Relaxed structures from a DFT study of the gas-phase reaction Ru(cyclo[CHCHCHCHN])(EtCp) + SiF(OSiH3)3 → Ru(cyclo[CHCHCHCHN])F + Si(OSiH3)3(cyclo[C(CH2CH3)CHCHCHCH]); second reactant: a molecular model of a fluoride, surface modeled: silica

They can include metastable forms and fragments. Learned potentials proposed many of the starting structures.

A free molecule (4 C, 1 F, 4 H, 1 N and 1 Ru atoms, singlet), relaxed in ωB97X-D3(BJ):
11
pbc="F F F"
Ru 0.587 0.117 1.126
C 0.354 -0.715 -0.77
H 0.853 -1.619 -1.117
C -0.916 -0.612 -0.119
H -1.598 -1.421 0.14
C -1.11 0.791 0.129
H -1.963 1.276 0.602
N -0.053 1.533 -0.346
C 0.844 0.633 -0.873
H 1.779 0.974 -1.317
F 1.223 -0.958 2.545

A free molecule (7 C, 18 H, 3 O and 4 Si atoms, singlet), relaxed in ωB97X-D3(BJ):
32
pbc="F F F"
C -1.012 3.287 0.476
H -0.038 3.754 0.265
H -1.497 3.856 1.285
H -1.631 3.386 -0.43
C -0.843 1.818 0.863
H -1.826 1.377 1.1
H -0.24 1.737 1.783
C -0.178 0.981 -0.246
Si -0.001 -0.795 0.34
O 0.919 -0.844 1.688
Si 2.411 -1.453 2.018
H 2.746 -1.081 3.414
H 2.413 -2.93 1.881
H 3.418 -0.87 1.094
O -1.48 -1.362 0.728
Si -2.127 -1.987 2.104
H -1.3 -3.114 2.605
H -2.21 -0.938 3.152
H -3.49 -2.474 1.781
O 0.699 -1.758 -0.761
Si 0.482 -2.339 -2.28
H -0.936 -2.21 -2.698
H 1.358 -1.617 -3.234
H 0.86 -3.776 -2.268
C -0.908 0.858 -1.548
H -1.968 0.609 -1.626
C -0.036 1.05 -2.572
H -0.266 0.972 -3.636
C 1.281 1.368 -2.023
H 2.176 1.558 -2.619
C 1.206 1.368 -0.668
H 2.018 1.568 0.034

The reactants' complex (11 C, 1 F, 22 H, 1 N, 3 O, 1 Ru and 4 Si atoms, singlet), relaxed in ωB97X-D3(BJ):
43
pbc="F F F"
Ru 2.032 -0.326 -0.863
C 1.666 1.355 2.616
H 2.683 1.39 3.037
H 1.385 0.301 2.479
H 0.981 1.79 3.36
C 1.58 2.114 1.295
H 0.534 2.147 0.952
H 1.89 3.163 1.449
C 2.422 1.529 0.192
C 3.544 0.65 0.331
H 3.927 0.248 1.268
C 4.066 0.366 -0.973
H 4.922 -0.27 -1.196
C 3.279 1.087 -1.928
H 3.424 1.088 -3.007
C 2.266 1.794 -1.211
H 1.496 2.427 -1.65
C 1.654 -2.259 -1.828
H 2.276 -2.703 -2.603
C 1.756 -2.452 -0.418
H 2.472 -3.077 0.113
C 0.709 -1.679 0.161
H 0.429 -1.592 1.208
N -0.025 -1.035 -0.816
C 0.551 -1.38 -2.023
H 0.13 -1.021 -2.96
F -1.32 0.006 1.809
Si -2.643 -0.402 1.02
O -3.887 -0.121 2.013
Si -5.039 1.047 2.119
H -5.725 0.889 3.424
H -4.417 2.394 2.043
H -6.022 0.9 1.017
O -2.815 0.528 -0.283
Si -2.012 1.275 -1.507
H -2.918 2.353 -1.984
H -1.764 0.354 -2.638
H -0.756 1.89 -1.031
O -2.582 -1.973 0.681
Si -2.535 -2.965 -0.629
H -1.269 -3.734 -0.637
H -2.673 -2.189 -1.885
H -3.673 -3.912 -0.517
